Sr3MgIn [Cmcm] was studied in PBEsol, where its bulk modulus B0 equals 21 GPa.

Within PBEsol, Cs₂CuAuBr₆ (cesium copper gold bromide) [I4/mmm, No. 139] is found to have a bulk modulus B0 of 16 GPa.

Within PET-OMat-S (machine-learned potential), intermetallic ZrTiSn [I4/mmm, No. 139] is found to have a bulk modulus B0 of 106 GPa.

Sc4PdGa3 [P4/mmm] was studied in PET-OMat-S (machine-learned potential), where its bulk modulus B0 equals 83 GPa.

K6ZnCdH10 [I-42m] was studied in PET-OMAD-S (machine-learned potential), where its bulk modulus B0 equals 16 GPa.

Ga₂S₂Te [I4₁md, No. 109] was studied in PET-MAD-S 1.6 (machine-learned potential), where its bulk modulus B0 equals 32 GPa.

Ir₂CoMoTi₂Si₃ [Amm2, No. 38] was studied in PET-OMat-S (machine-learned potential), where its bulk modulus B0 equals 212 GPa.

Within PBEsol, KGaSe₂ (potassium gallium selenide) [C2/c, No. 15] is found to have a bulk modulus B0 of 16 GPa.